Calculated properties

Compound & Case & Functional & Remark & Log10 of the rate constant of the reaction from the adsorbed state in s⁻¹ (250 °C) \\
\hline
a-HfO2 slab with 6.7 surface OH per nm² & reaction O-H* + HfCpCl3 → O-HfCl3* + CpH (HfCpCl3 = trichloro(cyclopentadienyl)hafnium) at a full inhibitor layer of acetylacetone (enol) (bound by Hacac + OH* → C5H7O2* + H2O; 3.3 per nm²), 1.19 nm² cell, gas at 10 Pa & transition-state theory on ωB97M-V//r2SCAN+rVV10 & not checked against measurements; a surface atom is drawn up, over an unknown barrier; an unconfirmed saddle; one patch of a glass that a learned potential made; with estimated vibrations & -9.8 \\
methylated a-SiO2 (SiOCH model) with 2.8 Si-CH3 and 1.4 OH per nm² & reaction O-[C3H9Si]* + AlHMe2 → O-AlHMe* + [C3H9Si]Me (AlHMe2 = hydridodimethylaluminium) at a full inhibitor layer of (dimethylamino)trimethylsilane (bound by SiMe3(NMe2) + H* → SiC3H9* + C2H7N; 0.7 per nm²), 1.45 nm² cell, gas at 10 Pa & transition-state theory on ωB97M-V//r2SCAN+rVV10 & not checked against measurements; one patch of a glass that a learned potential made; the slab may have a lower form; with estimated vibrations & -1.7 \\
bare ruthenium(0001) & reaction HfCp(NMe2)3 → Hf(C5H5)(NMe2)2* + NMe2* (HfCp(NMe2)3 = (cyclopentadienyl)tris(dimethylamido)hafnium) at a full inhibitor layer of (dimethylamino)dimethyl(octyl)silane (bound by SiMe2(nOct)(NMe2) → SiC12H28N* + ½ H2; 1.9 per nm²), less one molecule per cell,, 1.57 nm² cell, gas at 10 Pa & transition-state theory on optB88-vdW//r2SCAN+rVV10 & not checked against measurements; the inhibitors move aside, over an unknown barrier; the reference layer relaxed to a lower form; with estimated vibrations & -9.9 \\